Simulation summary

At the r2SCAN + harmonic transition-state theory level, an added boron atom in amorphous WN (averaged over cells, tunneling neglected) (remark: not checked against measurements; a most stable site has a host atom moved to another place, and a lower one may have been missed; one hop may have a higher saddle; an unconverged hop may be higher; for H in metallic glasses such barriers are mostly above the measured ones; a learned potential made the glass; may be off by several orders of magnitude) shows a decadic logarithm of the 25 °C diffusion constant in m²/s of -61.7, a decadic logarithm of the 100 °C diffusion constant in m²/s of -50.6 and a decadic logarithm of the 400 °C diffusion constant in m²/s of -31.0.
According to r2SCAN+rVV10, the band of the Si-O stretch of OH bonded to Si (mixed with the motion of the slab's own bonds; bend of OH bonded to Si; 7 modes per cell) at the reacting site before the step Hf-O-H* + ZrCl4 → Hf-O-ZrCl3* + HCl (earlier: HfCl4 binds at O-H and loses Cl as HCl, then H2O replaces the grafted group's Cl with OH, releasing HCl (three times)) on low-cristobalite SiO₂(101) (single-silanol coverage: 4.9 nm⁻²) (computational cell 1.6 nm² in area) (remark: not checked against measurements) has an infrared band strength per cell for out-of-plane polarisation of 430 km/mol.